{"formula": "wurtzite Al0.67Sc0.33N containing 16.7 at.% lanthanum relative to total cations", "case": "(0001)-oriented film at -3% biaxial strain, single Al24Sc16La8N48 special quasirandom structure, lowest unconstrained polarization-switching path found for 48 formula units", "xc": "r²SCAN", "remark": "not checked against measurements", "ferroelectric switching barrier [meV per formula unit]": 36.9}
{"formula": "Sr-doped polar orthorhombic HfO2 (Pca2₁) with Sr on 3.12% of cation sites and charge-compensating vacancies on 1.56% of O sites", "case": "(111) film, -1% biaxial strain, Hf31SrO63 SQS cell, homogeneous polarization switching via Pbcm with O crossing the cation planes", "xc": "r2SCAN+rVV10", "remark": "not checked against measurements", "ferroelectric switching barrier [meV per formula unit]": 156.2, "energy difference between the reversed and initial states at fixed dopant positions [meV per formula unit]": -0.7, "Ps = ΔP/2 along the c axis [μC/cm²]": 64.8, "spontaneous polarization in the film thickness direction [μC/cm²]": 38.2}
{"formula": "polar o-Hf0.5Zr0.5O2 co-doped with cation-site Nb (12.5%) and anion-site N (6.25%)", "case": "mechanically free, single SQS configuration Hf14Zr14Nb4O60N4, uniform polarization flip, spacer layers turn polar and polar layers turn into spacers", "xc": "HSE06 on r2SCAN+rVV10 geometries", "remark": "not checked against measurements; may be too low, as this method's own top may lie elsewhere; another path to the same state is lower", "ferroelectric switching barrier [meV per formula unit]": 51.7}
{"formula": "wurtzite-type AlN with calcium substituted on 8.33% and silicon on 8.33% of the cation sites", "case": "stress-free, single Al40Ca4Si4N48 special quasirandom structure, lowest-barrier path found without constraints for polarization reversal in 48 formula units", "xc": "r²SCAN", "remark": "not checked against measurements", "ferroelectric switching barrier [meV per formula unit]": 76.9}
{"formula": "wurtzite AlN with B on 16.7% of the cation sites", "case": "(0001) film at 0% biaxial strain, one quasi-random Al40B8N48 cell, lowest unconstrained path found for polarization reversal in 48 formula units", "xc": "PBEsol", "remark": "not checked against measurements", "ferroelectric switching barrier [meV per formula unit]": 79.5}
{"formula": "wurtzite ZnO containing 4.17 at.% calcium relative to total cations", "case": "0 GPa, one Zn46Ca2O48 quasirandom supercell, spatially uniform +P to −P switching through P6_3/mmc", "xc": "LDA", "remark": "not checked against measurements", "ferroelectric switching barrier [meV per formula unit]": 114.9, "energy difference between the reversed and initial states at fixed dopant positions [meV per formula unit]": 0.0, "Ps = ΔP/2 along the c axis [μC/cm²]": 86.4}
{"formula": "wurtzite GaN containing 16.7 at.% indium relative to total cations", "case": "0 GPa, one Ga40In8N48 quasirandom supercell, spatially uniform +P to −P switching through P6_3/mmc", "xc": "r²SCAN", "remark": "not checked against measurements", "ferroelectric switching barrier [meV per formula unit]": 462.9, "energy difference between the reversed and initial states at fixed dopant positions [meV per formula unit]": 0.1, "Ps = ΔP/2 along the c axis [μC/cm²]": 128.1}
{"formula": "polar orthorhombic (Pca2_1) ZrO2, Gd on 6.25% of cation sites, Sc on 6.25% of cation sites, compensating O vacancies on 3.12% of O sites", "case": "mechanically free, single SQS configuration Zr28Gd2Sc2O62, uniform polarization flip, spacer layers turn polar and polar layers turn into spacers", "xc": "HSE06 on r2SCAN+rVV10 geometries", "remark": "not checked against measurements; a more distorted form of the stress-free polar phase is lower", "ferroelectric switching barrier [meV per formula unit]": 19.3}
{"formula": "polar orthorhombic (Pca21) HfO2 with Ta on 12.5% of the cation sites and N on 6.25% of the anion sites", "case": "stress-free, one quasi-random Hf28Ta4O60N4 cell, uniform polarization reversal with oxygen crossing the cation planes, through Pbcm", "xc": "PBEsol", "remark": "not checked against measurements", "ferroelectric switching barrier [meV per formula unit]": 151.5, "energy difference between the reversed and initial states at fixed dopant positions [meV per formula unit]": 3.6, "Ps = ΔP/2 along the c axis [μC/cm²]": 67.3}
{"formula": "polar orthorhombic (Pca21) Hf0.5Zr0.5O2", "case": "stress-free, one quasi-random Hf16Zr16O64 cell, uniform polarization reversal through the tetragonal structure", "xc": "LDA", "remark": "not checked against measurements", "ferroelectric switching barrier [meV per formula unit]": 56.9, "Ps = ΔP/2 along the c axis [μC/cm²]": 56.7}
{"formula": "Cd-doped polar orthorhombic ZrO2 (Pca2₁) with Cd on 3.12% of cation sites and charge-compensating vacancies on 1.56% of O sites", "case": "stress-free, single Zr31CdO63 special quasirandom structure, lowest-barrier path found without constraints for polarization reversal in 32 formula units", "xc": "LDA", "remark": "not checked against measurements", "ferroelectric switching barrier [meV per formula unit]": 22.8}
{"formula": "polar orthorhombic (Pca21) Hf0.5Zr0.5O2 with Mg on 3.12% of the cation sites and compensating vacancies on 1.56% of the O sites", "case": "(111) film at 0% biaxial strain, one quasi-random Zr16Hf15MgO63 cell, uniform polarization reversal through the tetragonal structure", "xc": "HSE06 on r2SCAN+rVV10 geometries", "remark": "not checked against measurements", "ferroelectric switching barrier [meV per formula unit]": 46.9}